{"compound": "bare TiN(100)", "system": "surface Ti atom (bonded to 5 N, and to N of the adsorbate; 0.1 Å below the adsorbate-free surface's top heavy atom; one of 2 alike) beside intact adsorbed SiH(NMe2)3, coverage 0.86 per nm²", "method": "PBEsol ΔSCF on r2SCAN+rVV10 geometries", "remark": "its lab check passed, but had no case like this; its calibration, in a metal, may not carry over", "BE(Ti 2p3/2) relative to the Fermi edge with single-line experimental calibration [eV]": 454.74}